Computed values

* Cr2Te3 (P-31c, #163): DFT (PBE) density 6.39 g/cm³, energy above competing phases 1 meV/atom, cohesive energy 3.30 eV/atom, states at Fermi level 0.28 per eV per atom; vs lab value: density 7 g/cm³
* CsCr2F6 (Imma, #74): r²SCAN+U density 4.03 g/cm³, energy above competing phases -2 meV/atom
* Bi2ZnB2O7 (P-421m, #113): r²SCAN+rVV10 density 7.50 g/cm³, energy above competing phases 1 meV/atom, cohesive energy 5.26 eV/atom; vs lab value: Bi2ZnB2O7 (orthorhombic, Pba2): density 7.036 g/cm³ (single crystal)
* CrVO4 (I41md): DFT (PBE) density 4.67 g/cm³, cohesive energy 5.81 eV/atom, states at Fermi level 0.20 per eV per atom
* CaIn2S4 (R-3m, #166): r²SCAN+rVV10 density 3.70 g/cm³, energy above competing phases 51 meV/atom, cohesive energy 4.04 eV/atom; vs lab value: CaIn2S4 (spinel, Fd-3m): density 4.1 g/cm³
* NaErS2 (R-3m, #166): rev-vdW-DF2 density 4.82 g/cm³, energy above competing phases -138 meV/atom
* LiLaGeO4 (I-4): DFT (PBE) density 5.04 g/cm³, energy above competing phases 48 meV/atom, cohesive energy 5.58 eV/atom
* ScAuGe (P63mc, #186): DFT (PBE) density 9.15 g/cm³, energy above competing phases -33 meV/atom, cohesive energy 4.37 eV/atom, states at Fermi level 0.20 per eV per atom
* Cu2Fe4S7 (C2, #5): r2SCAN meta-GGA density 3.83 g/cm³, energy above competing phases 28 meV/atom, cohesive energy 4.14 eV/atom
* Mn3CoN (P-4m2, #115): DFT (PBE) density 7.31 g/cm³, energy above competing phases 36 meV/atom, cohesive energy 4.54 eV/atom, states at Fermi level 0.74 per eV per atom
* CsZnFeF6 (Imma, #74): r²SCAN+U density 4.31 g/cm³, energy above competing phases -19 meV/atom
* CuCl2 (Pnnm): r²SCAN+D4 density 3.45 g/cm³; vs lab value: CuCl2 (tolbachite, C2/m): density 3.4 g/cm³
* LiLu2NbO6 (Pmn21): r2SCAN meta-GGA density 7.11 g/cm³, cohesive energy 6.70 eV/atom
* Cs2Hg3S4 (Ibam, #72): r²SCAN+rVV10 density 6.33 g/cm³, energy above competing phases -49 meV/atom, cohesive energy 2.54 eV/atom
* Li5Mn3F12 (P-1, #2): r²SCAN+U density 3.42 g/cm³, energy above competing phases 28 meV/atom
* CsTlCr2Cl6 (Cc, #9): r²SCAN+U+rVV10 density 4.22 g/cm³
* N2IO6Br (P1): r²SCAN+D4 density 3.10 g/cm³, energy above competing phases 49 meV/atom
* CdIn2S4 (Fd-3m): r²SCAN+rVV10 density 4.86 g/cm³, cohesive energy 3.52 eV/atom; vs lab value: density 4.85 g/cm³ (cadmoindite)
* Ca2I2O7 (C2/m, #12): r2SCAN meta-GGA density 3.86 g/cm³, energy above competing phases 96 meV/atom, cohesive energy 3.89 eV/atom
* CsCrSnBi2 (Pm): r2SCAN meta-GGA density 6.30 g/cm³, energy above competing phases 108 meV/atom, cohesive energy 2.52 eV/atom, states at Fermi level 0.44 per eV per atom
* scheelite-type RbIO4: r2SCAN meta-GGA density 4.02 g/cm³, energy above competing phases 93 meV/atom, cohesive energy 2.98 eV/atom; vs lab value: density 3.918 g/cm³ (tetragonal H0_4)
* MnCoAlB2 (Cmcm, #63): r2SCAN meta-GGA density 5.87 g/cm³, cohesive energy 5.12 eV/atom, states at Fermi level 0.239 per eV per atom
* Ni3Zn2Al (P-3m1, #164): r2SCAN meta-GGA density 7.95 g/cm³, energy above competing phases 9 meV/atom, cohesive energy 3.80 eV/atom, states at Fermi level 0.54 per eV per atom
* EuMgF4 (Cmcm, #63): r2SCAN meta-GGA density 5.20 g/cm³, energy above competing phases 54 meV/atom, cohesive energy 5.14 eV/atom; vs lab value: density 5.21 g/cm³ (X-ray density, X-ray powder diffraction)
* CrV2O7 (C2, #5): r²SCAN+U density 3.47 g/cm³
* PtBrCl (R-3m, #166): r²SCAN+rVV10 density 6.85 g/cm³, energy above competing phases 22 meV/atom, cohesive energy 3.40 eV/atom
* Yb2Sn (P63/mmc, #194): r2SCAN meta-GGA density 9.19 g/cm³, energy above competing phases -55 meV/atom, cohesive energy 3.17 eV/atom, states at Fermi level 0.73 per eV per atom
* Ba4Bi3 (I-43d, #220): r2SCAN meta-GGA density 6.42 g/cm³, energy above competing phases 21 meV/atom, cohesive energy 3.30 eV/atom, states at Fermi level 1.06 per eV per atom
* TiCr2H6 (Immm, #71): r2SCAN meta-GGA density 4.31 g/cm³, energy above competing phases 2 meV/atom, cohesive energy 3.04 eV/atom, states at Fermi level 0.28 per eV per atom
* YAlSi (Cmcm, #63): DFT (PBE) density 4.05 g/cm³, energy above competing phases -4 meV/atom, cohesive energy 4.70 eV/atom, states at Fermi level 0.31 per eV per atom
* Li4SnS4 (P42/nmc, #137): r2SCAN meta-GGA density 2.43 g/cm³, energy above competing phases 18 meV/atom, cohesive energy 3.57 eV/atom; vs lab value: Li4SnS4 (orthorhombic, Pnma): density 2.6 g/cm³ (100 K, X-ray density)
* Ti4NiAg (P4/mmm, #123): r2SCAN meta-GGA density 6.27 g/cm³, energy above competing phases -1 meV/atom, cohesive energy 4.54 eV/atom, states at Fermi level 0.69 per eV per atom